Calculated properties

| Formula | System | Functional | Remark | Result |
|---|---|---|---|---|
| clean Pt(111) | C atom (in CH3; bonded to 3 H, and to Pt of the surface; one of 2 alike) of reacted GaMe3 (split into CH3Ga (on Pt) and 2 × CH3 (on Pt)), at a coverage of 0.94/nm² | r²SCAN+rVV10 | other products may be lower | internuclear distance of the carbon-hydrogen bond 1.09 Å; interatomic distance of the C-Pt bond (adsorbate to substrate) 2.06 Å; z − z(top heavy atom of the adsorbate-free surface) 2.2 Å |
| reaction Ni(tmeda)Cl2* → Ni(CH3N(CH3)CH2CHN(CH3)CH3)Cl2* + H* on Al/Ni-terminated NiAl(110) precovered with 7.3 CH3 per nm² | 1.64 nm² cell, tmeda: tetramethylethylenediamine | RPBE//rev-vdW-DF2 | may be bound too weakly, as this method favours another spin | transition-state energy referenced to the vapour-phase reactant 3.78 eV; ΔΔE_TS (covered − clean, each vs. gas phase) 1.23 eV |